DFT results

Ca₈Bi₅Te (I4̄) | r2SCAN+rVV10 | DOS at EF with SOC 0.31 per eV per atom
ScCoRuSn (F4̄3m) | DFT-r2SCAN | average volume per atom 15.6 Å³/atom
RbZn4As2P (P4/mmm) | r2SCAN shifted to the HSE06 gap | ordinary index no at 589 nm (E ⊥ c) 3.59 | refractive index for 589 nm light polarised parallel to the c-axis 3.44
Rb₄La₃SbS₈ (R3̄m) | r2SCAN+rVV10 | ⟨q_Bader⟩(Rb) 0.80 e | ⟨q_Bader⟩(La) 1.91 e | ⟨q_Bader⟩(Sb) 1.29 e | ⟨q_Bader⟩(S) -1.28 e
K₂SrMgBr₆ (P2₁/c) | r2SCAN+rVV10 | conduction-band effective mass along b 0.33 m₀ | electron mass in a direction 26° away from the perpendicular to the b–c plane 0.35 m₀ | electron effective mass at 7° from [101̄] 0.36 m₀
Fr₂LiYBr₆ (Fm3̄m) | r2SCAN+rVV10 | Br NQR frequency ν_NQR (highest line) 39.6 MHz
Sc₄Pd₃Pt₂ (C2/m) | DFT-r2SCAN | C46 -6.1 GPa
Ag4CuF7 (P-1) | r2SCAN+U | average volume per atom 13.8 Å³/atom
Ni6Ge2P (P-62m) | DFT-r2SCAN | number of electrons in occupied 3p states per P atom 3.8 | P 3p-band center vs. EF (occupied states) -6.48 eV
NiZrSe₂ (P2/m) | DFT-r2SCAN | shear modulus 43.1 GPa | tensile modulus 111 GPa | Poisson ratio 0.29 | mass per unit volume 6.59 g/cc | bulk modulus (K) 86.6 GPa | universal elastic anisotropy (AU) 0.78
RbKTe (Pnma) | DFT-HSE06 | calculated direct gap Eg^dir 2.78 eV | calculated Eg (with SOC) 2.58 eV | calculated minimum direct band gap with spin-orbit coupling 2.58 eV
GdFeGeO₅ (Pbam) | r2SCAN+U | calculated direct gap Eg^dir 1.95 eV
Mg₁₂InSn₃ (P4/mmm) | DFT-r2SCAN | optical reflectivity R at 450 nm 76 % | optical reflectivity R at 550 nm 77 % | optical reflectivity R at 633 nm 74 % | optical reflectivity R at 650 nm 72 %
zinc metagermanate (Pnma) | DFT-r2SCAN | density-of-states mass of conduction electrons 0.26 m₀ | effective DOS Nc (T = 300 K) 3.3e+18 cm⁻³ | CB1–CB2 separation 2.89 eV | effective mass of a hole (m*h) 3.2 m₀ | density of states effective mass of holes 5.3 m₀ | effective density of states for holes at room temperature 3.1e+20 cm⁻³
Cs2ThPuS4 (P2/m) | r2SCAN+rVV10 | ⟨q_Bader⟩(Cs) 0.75 e | ⟨q_Bader⟩(Th) 2.28 e | ⟨q_Bader⟩(Pu) 1.64 e | ⟨q_Bader⟩(S) -1.36 e
BaAl₂Si₂ (Pnma) | DFT-r2SCAN | optical reflectivity R at 450 nm 55 % | optical reflectivity R at 550 nm 54 % | optical reflectivity R at 633 nm 51 % | optical reflectivity R at 650 nm 50 %